{"formula": "(101)-oriented BaPb₂Si₃O₉ surface", "sg": "C2/c", "xc": "DFT (r2SCAN)", "surface energy [J/m²]": 0.56}
{"formula": "ZrNb2N", "sg": "P4/nmm", "xc": "DFT (r2SCAN)", "density [g/cm³]": 7.97, "energy above competing phases [meV/atom]": 12, "cohesive energy [eV/atom]": 6.78, "states at Fermi level [per eV per atom]": 0.82}
{"formula": "TaSi2", "sg": "I4/mmm", "xc": "DFT (r2SCAN)", "spin polarisation of the current, negative for the minority spin [%]": 0.00, "lowest plasma frequency of any direction [eV]": 5.10, "highest plasma frequency of any direction [eV]": 6.24, "resistivity times mean free path [10⁻¹⁶ Ω m²]": 12.8, "resistivity times mean free path, along the best axis [10⁻¹⁶ Ω m²]": 11.7, "resistivity times mean free path, along the worst axis [10⁻¹⁶ Ω m²]": 15.6}
{"formula": "GeSi₂As", "sg": "R3̄m", "case": "temperature: 300", "xc": "Boltzmann equation in r2SCAN+D4", "mean lattice thermal conductivity at 300 K by the Boltzmann equation in r2SCAN [W/(m K)]": 37.74, "lattice thermal conductivity in r2SCAN with dispersion forces at 300 K in the worst direction [W/(m K)]": 3.01, "ratio of the best direction's lattice thermal conductivity to the worst's at 300 K by the Boltzmann equation in r2SCAN": 18.31, "mean width of the phonons, as a share of their frequency, in r2SCAN with dispersion forces at 300 K [%]": 0.4, "share of the lattice thermal conductivity that is tunnelling between modes at 300 K by the Boltzmann equation in r2SCAN [%]": 0.34}
{"formula": "ordered Cd₀.₅Zn₀.₅CN₂", "sg": "P4̄m2", "xc": "hybrid DFT (HSE06)", "theoretical band gap [eV]": 3.63}
{"formula": "Mo₂ZnGa₇", "sg": "R3̄m", "xc": "DFT (r2SCAN)", "remark": "the magnetic order is undecided", "largest atomic moment [μB]": 0.08, "magnetisation [T]": 0.03, "size of the spin polarisation at Fermi level [%]": 16, "lead of parallel spins over the best other order [meV per magnetic atom]": 2}
{"formula": "(001)-oriented CrNbO₄ surface", "sg": "Pbcn", "xc": "r2SCAN+U", "surface energy [J/m²]": 1.20}
{"formula": "MgSiN₂", "sg": "Pna2₁", "case": "temperature: 300", "xc": "Boltzmann equation in PET-MAD, on a structure that the potential relaxed and DFT didn't", "share of the lattice thermal conductivity that is tunnelling between modes at 300 K by the Boltzmann equation in a learned potential [%]": 0.67, "share of the heat-carrying phonons' scattering that is by four-phonon collisions at 300 K by the Boltzmann equation in a learned potential [%]": 2.2, "free path beyond which half of the heat is carried at 300 K by the Boltzmann equation in a learned potential [nm]": 180.1, "lattice thermal conductivity along a at 300 K by the Boltzmann equation in a learned potential [W/(m K)]": 47.48, "lattice thermal conductivity along b at 300 K by the Boltzmann equation in a learned potential [W/(m K)]": 51.30, "lattice thermal conductivity along c at 300 K by the Boltzmann equation in a learned potential [W/(m K)]": 51.55}
{"formula": "TlPdTe", "sg": "Pnma", "xc": "DFT (r2SCAN)", "bulk modulus [GPa]": 25}
{"formula": "Ti₇Ge₂N₁₀", "sg": "P3̄m1", "xc": "DFT (r2SCAN)", "width of the clear window above the lowest plasmon [eV]": 0.00, "width of the hyperbolic range of photon energy [eV]": 0.12, "chroma C*": 36, "lightness L*": 54, "redness a*": 34, "yellowness b*": 11}
{"formula": "KAsP₂O₇", "sg": "C2", "xc": "DFT (r2SCAN)", "energy of formation [eV per atom]": -2.10}
{"formula": "InSiAsO₆", "sg": "P2/m", "xc": "hybrid DFT (HSE06)", "volume [Å³ per atom]": 9.9}
{"formula": "Nb4Be2C5", "sg": "P-3m1", "xc": "anisotropic Eliashberg theory in r2SCAN", "superconducting temperature by anisotropic Eliashberg theory in r2SCAN [K]": 5.4}
{"formula": "murdochite-type Ni6MnO8", "sg": "Fm-3m", "xc": "r2SCAN+U+rVV10", "remark": "the magnetic order is undecided", "net moment [μB per atom]": 0.20}
{"formula": "WBO₄", "sg": "Amm2", "xc": "r2SCAN+U", "bulk modulus [GPa]": 189}
{"formula": "ThCr2Si2-type BaPd₂As₂", "sg": "I4/mmm", "xc": "DFT (LDA)", "volume [Å³ per atom]": 20.0}